Simulation summary

Task: estimate the rev-vdW-DF2//r2SCAN+rVV10 result for the reaction [C6H5N]H* + ZrCp(NMe2)3 → [C6H5N]Zr(C5H5)(NMe2)2* + HNMe2 (ZrCp(NMe2)3 = (cyclopentadienyl)tris(dimethylamido)zirconium) at a full inhibitor layer of aniline (bound by aniline + OH* → C6H6N* + H2O; 4.2 per nm²) on amorphous HfO<sub>2</sub> surface bearing 6.7 OH groups per nm² (A = 1.19 nm² per cell) (remark: not checked against measurements; from a constrained structure, not a true saddle; one patch of a glass that a learned potential made).
Answer: transition-state level, with the zero of energy at the separated reactants 2.98 eV and activation barrier from the adsorbed state 3.64 eV

Q: What does optB88-vdW//r2SCAN+rVV10 give for the reaction Mo(cht)(CO)3 → MoC10H8O3* (in which its C bonds to the surface's N; Mo(cht)(CO)3 = tricarbonyl(cycloheptatriene)molybdenum) on bare TaN(100), cubic phase, distorted (A = 1.54 nm² per cell) (remark: not checked against measurements; a structure isn't fully relaxed; its electronic state is in doubt; the ideal slab's distortion is peculiar to this cell)?
A: The reaction energy from the separated reactants to the adsorbed products, with the surface annealed is -3.13 eV.